Simulation summary

Task: estimate the LDA on r²SCAN+rVV10 geometries result for a freestanding HfO$_2$ membrane with (011) faces and 8 cation layers, derived from the polar oIII polymorph (Pca2_1) (polar axis c, with 2 H2O taken up on each face and 1 × (H⁺ taken off on the positive face and H⁺ added on the negative face) per 37 Å² cell) (remark: not checked against measurements; sensitive to the arrangement of H).
Answer: vacuum level on the side the polarization points toward minus that on the opposite side 1.20 eV

Q: What does r²SCAN give for an O atom (bonded to 4 In; 3.56 Å from the defect) at interstitial H (charge -1; as a hydroxyl; nearest metals In at 2.7 Å, In at 2.7 Å, In at 2.7 Å, In at 2.8 Å and In at 2.9 Å) in indium gallium oxide (amorphous, 3 In per 1 Ga) (remark: not checked against measurements; a learned potential made the glass; it may ionize in a larger cell; metals trap two of the electrons, and in HSE06 such forms are almost never as stable as charge +1; without the cell's charged background, about 0.2 eV higher per unit of positive charge; with the core hole its sign may differ)?
A: The ΔE$_B$(O 1s, initial state) with respect to the pristine-film O average is -0.09 eV and the ΔE$_B$(O 1s, initial state) with respect to the same site in the defect-free cell is 0.13 eV.

Q: What does r²SCAN+rVV10 give for an unsupported slab model of β-Ga$_2$O$_3$(010) built from 10 cation layers of the C2/m crystal (indexed on a 12.2 × 3.0 × 5.8 Å cell, with 7 H2O taken up on each face per 69 Å² cell) (remark: this method missed its lab check)?
A: The surface energy σ (mean of both faces, relative to the crystal and free H2O at 0 K) is -0.51 J/m^2 and the energy of adsorption on the initially bare film, per H$_2$O (negative when energetically favoured) is -1.411 eV.

Q: What does r²SCAN give for cubic NiSi$_2$ [Fm-3m] (remark: not checked against measurements)?
A: The bulk Sharvin conductance per unit area in the [001] direction at 300 K is 0.522 ×10¹⁵ S/m².

Q: What does r²SCAN give for the boron interstitial in bixbyite In$_2$O$_3$ [Ia-3] (charge +3)?
A: The on-site force constant of B along the softest direction is 23.5 eV/Å², the intermediate principal value of the onsite force-constant tensor Φ$_{ii}$ of the boron atom is 29.6 eV/Å² and the on-site IFC of B (stiffest axis) is 32.3 eV/Å².

Q: What does PBEsol ΔSCF on r²SCAN+rVV10 geometries give for a C atom (bonded to N and 2 C; one of 2 alike) of intact adsorbed benzotriazole on O(2×1)/Mo(110) with threefold-hollow adsorption at θ_O = 0.5 (coverage 0.89 per nm²) (remark: its lab check passed, but had no case like this)?
A: The binding energy of the C 1s photoemission line (zero at the Fermi level, calibrated using one measured line) is 285.72 eV.

Q: What does DD-RSH-CAM give for beryllium at the gallium position in rhombohedral ZnInGaO$_4$ [R3m]?
A: The distance between Be and its nearest neighbor O in the +1 charge state is 1.62 angstrom, the off-center displacement of Be (charge state +1) is 0.40 angstrom, the distance between Be and its nearest neighbor O in the 0 charge state is 1.60 angstrom, the off-center displacement of Be (charge state 0) is 0.42 angstrom, the distance between Be and its nearest neighbor O in the -1 charge state is 1.61 angstrom and the off-center displacement of Be (charge state -1) is 0.39 angstrom.

Task: estimate the PBE0-D3(BJ)/SMD//B3LYP-D4 result for the Ga–O bond-breaking step in the wet etching of Ga$_2$O$_3$ (modeled by the Ga(OH)$_2$(H$_2$O)-OGa(OH)$_2$(H$_2$O) cluster) by aqueous HO$_2$⁻ with retention of the etchant's O–O bond (3 further explicit waters, etchant at 1 mol/L, a path on which the metal first binds the new group) (remark: this method missed its lab check; the metal has fewer neighbors than in many solids, so may react far more easily than its film; the metal may hold too few waters; ωB97M-V's barriers on metals are below measured ones; forms with a further bridge, which can be much lower, were left out).
Answer: Gibbs free energy barrier at 25 °C (largest rise from the reactants or any preceding minimum) 47.7 kJ mol⁻¹ and log10 of the Eyring rate constant per bond (s⁻¹) at 25 °C and 1 M etchant 4.4

Q: What does RPBE//r²SCAN+rVV10 give for the reaction H(surface) + HI(g) → I(surface) + H2(g) on Ge(111):H, one H on each top Ge atom, after substituting I for 0.8 H per nm² (1.25 nm² cell) (remark: r2SCAN+rVV10 missed its lab check on metals)?
A: The average ΔE of reaction over the coverage range from zero to the present coverage is -0.80 eV.

Q: What does scalar-relativistic r²SCAN give for the Mg–Ba pair (neutral atoms, isolated) (lowest electronic state found, spin-unrestricted)?
A: The net number of unpaired electrons at 2.2 Å is 2, the net number of unpaired electrons at 2.4 Å is 2, the net number of unpaired electrons at 2.6 Å is 2, the net number of unpaired electrons at 2.8 Å is 2, the net number of unpaired electrons at 3 Å is 2 and the net number of unpaired electrons at 3.25 Å is 2.

Q: What does r²SCAN+rVV10//rev-vdW-DF2 give for the surface reaction BH$_3$(ads) + Cl(ads) → BH$_2$(ads) + HCl(ads) on Cu(111) (remark: not checked against measurements)?
A: The ΔE$_{rxn}$ (species adsorbed separately) is 1.95 eV.

Q: What does scalar-relativistic r²SCAN give for the He–F pair (neutral atoms, isolated) (lowest electronic state found, the interaction energy over the bare nuclei's repulsion) (remark: not checked against measurements)?
A: The screening function of the repulsive pair potential at 0.05 Å is 0.739, the screening function of the repulsive pair potential at 0.07 Å is 0.667, the screening function of the repulsive pair potential at 0.1 Å is 0.579, the screening function of the repulsive pair potential at 0.125 Å is 0.518, the screening function of the repulsive pair potential at 0.15 Å is 0.462 and the screening function of the repulsive pair potential at 0.2 Å is 0.365.